Simulation summary

Formula  Space group  Case  Theory  Remark  Result  experiment
AgAcPb2Se4  I4/mmm, no. 139  -  r2SCAN+SOC  -  volume 28.9 Å³/atom  -
Ir2Co4AlGa5  I4/mmm  -  HSE06  -  theoretical band gap 0.00 eV  -
Hf2ZrS6  P-31m, no. 162  -  r2SCAN+D3(BJ)  -  density 5.287 g/cm³; mean distance to the nearest neighbour 2.538 Å; lattice constant a 6.298 Å; lattice constant c 5.856 Å; mean distance from Hf to its 6 nearest neighbours 2.535 Å; mean distance from Zr to its 6 nearest neighbours 2.561 Å  -
CdZnS2  P-4m2, no. 115  +1.6% uniaxial strain parallel to [001]  Stillinger-Weber (force field)  -  volume 22.3 Å³/atom  -
AgHg2GaS4  I-42m, no. 121  +1% equibiaxial strain in (001)  r2SCAN+SOC  -  energy relative to the unstrained cell 0.714 meV/atom; mean in-plane stress, positive in tension 0.483 GPa  -
TaZr3C4  Pm-3m, no. 221  -  LDA  -  density of states within about 0.2 eV of the Fermi level 0.218 states/eV per atom  -
Li2O  Fm-3m, no. 225  -  WC  -  theoretical band gap 4.80 eV  band gap = 8.0 eV (single crystal)
beta-ZrSi  Cmcm, no. 63  +3% equibiaxial strain in (010)  HSE06  doubtful  mean Fermi velocity 4.609 10⁵ m/s  -
Ag2ZnPbS4  I-4, no. 82  -  AM05  -  formation energy -0.22 eV/atom  -
Mo2Al3  C2/m, no. 12  -  SevenNet-l3i5 (machine-learned potential)  doubtful: it relaxed to a cell whose proportions differ from the given one's by over 8%  shear modulus (Hill average) 38.50 GPa; Young's modulus (Hill average) 105.2 GPa; Poisson's ratio (Hill average) 0.366; longitudinal speed of sound in a polycrystal 5.605 km/s; transverse speed of sound in a polycrystal 2.574 km/s; elastic Debye temperature 345.6 K  -
SrCP2  R-3m  -  HSE06@PBE  -  theoretical smallest direct gap 1.619 eV  -
KMgBi  P4/nmm  at 8 GPa  PET-MAD-S 1.6 (machine-learned potential)  -  lowest optical phonon at the zone centre (negative if imaginary) 65.98 cm⁻¹  -
CsKAg2O4  C2, no. 5  -1% equibiaxial strain in (001)  PBEsol  -  volume 22.0 Å³/atom  -
MgCdSnS3  P3m1, no. 156  +0.5% equibiaxial strain in (11-20)  LDA  -  volume 20.2 Å³/atom  -
La2Zr3Zn2  R3m, no. 160  -  r2SCAN  -  formation energy -0.10 eV/atom  -
PdNiSi2  Pmm2, no. 25  -  PBEsol  without LO-TO splitting  highest zone-center phonon 390 cm-1  -
Zr2WTi3  R-3m, no. 166  -  PET-OMat-S (machine-learned potential)  -  shear modulus (Hill average) 24.79 GPa; Young's modulus (Hill average) 69.23 GPa; elastic constant C11 146.8 GPa; elastic constant C12 97.18 GPa; elastic constant C13 84.30 GPa; elastic constant C33 181.0 GPa  -
CaSiTeO6  P312, no. 149  -  r2SCAN  -  volume 11.8 Å³/atom  -
Hf2CoSn3  Cmmm, no. 65  -  PBEsol  without LO-TO splitting  highest zone-center phonon 214 cm-1  -
ZnSiN2  I-42d, no. 122  P = 10 GPa  CAM-B3LYP  -  theoretical band gap 7.90 eV  -
Ti6SeO5  P-62m, no. 189  -2% equibiaxial strain in (10-10)  r2SCAN+rVV10  -  energy relative to the unstrained cell 12.82 meV/atom; mean in-plane stress, positive in tension -9.883 GPa  -
NaTe  P63/mmc, no. 194  -  PBEsol  -  volume 31.6 Å³/atom  -
HfSnPt2Se8  P2/m, no. 10  uniaxial ε_[100] = +2.4%, ε_⊥ = 0  r2SCAN+D3(BJ)  -  mean distance to the nearest neighbour 2.564 Å; shortest distance from Se to its first shell of neighbours 2.522 Å; longest distance from Se to its first shell of neighbours 2.704 Å  -
Na2AgCl3  Immm, no. 71  -  rMGGAC  doubtful  hole mass (harmonic mean over directions) 1.587 m_e  -
In3NbO4  Imm2, no. 44  -  LDA  doubtful  hole mass (harmonic mean over directions) 0.744 m_e  -
PtCuAl6  P4/mmm, no. 123  -  PET-MAD-S 1.6 (machine-learned potential)  -  bulk modulus 117 GPa  -
Ba2ZrGeO6  Fm-3m, no. 225  -  r2SCAN  doubtful: two programs disagree under PBEsol  lowest optical phonon at the zone centre (negative if imaginary) 131.9 cm⁻¹  -
SrAgAsO4  Cmcm, no. 63  -  r2SCAN+D3(BJ)-ATM  -  theoretical smallest direct gap 2.798 eV  -
PbGe2Si7  R3m, no. 160  -  PET-OMat-S (machine-learned potential)  -  formation energy 0.15 eV/atom  -
Nb3C  Cmcm, no. 63  -  HSE06  -  volume 14.3 Å³/atom  -
In3SbS3  Cm  -  HSE06  -  volume 31.5 Å³/atom  -
Al2Se5  C2/m, no. 12  -2% uniaxial strain parallel to [010]  r2SCAN+D3(BJ)  -  theoretical smallest direct gap 1.909 eV  -